| Crystal | System | Theory | Remark | r(Ta···Br) of the scissile bond in the transition structure [Å] | ΔE_ZPE‡ for the forward reaction [eV] |
|---|---|---|---|---|---|
| elementary step TaBr5* → TaBr4* + Br* on the Al-terminated (110) surface of Al3Ta at a preadsorbed Al coverage of 17.2 nm⁻² | surface cell area 1.4 nm² | rev-vdW-DF2 | the saddle has no imaginary mode on a rigid slab | 3.46 | 0.00 |